First-principles data

DFT (PBEsol) gives Sb randomly substituted for Al in CuAl₂ (space group I4/mcm, No. 140) (11.9 defects per 100 lattice sites, i.e. 18% of the Al sublattice) (remark: not fully relaxed) a shortest distance from Sb to the nearest Sb of 2.88 Å, a shortest distance from Sb to the nearest Cu of 2.55 Å, a shortest distance from Sb to the nearest Al of 2.69 Å, a shortest distance from Cu to the nearest Cu of 2.42 Å, a shortest distance from Cu to the nearest Al of 2.45 Å and a shortest distance from Al to the nearest Al of 2.60 Å.

DFT (PBEsol) predicts that Sb randomly substituted for Al in Al₃Sc (space group Pm-3m, No. 221) (12.0 defects per 100 lattice sites, i.e. 16% of the Al sublattice) has a shortest distance from Sb to the nearest Sb of 2.92 Å, a shortest distance from Sb to the nearest Sc of 2.83 Å, a shortest distance from Sb to the nearest Al of 2.81 Å, a shortest distance from Sc to the nearest Sc of 3.98 Å, a shortest distance from Sc to the nearest Al of 2.81 Å and a shortest distance from Al to the nearest Al of 2.72 Å.